Computed values

## AlTi₂B₂ in P6₃/mmc, hexagonal
r²SCAN results
r2SCAN resistivity of a square wire of width 8 nm at 300 K: 22.6 micro-ohm cm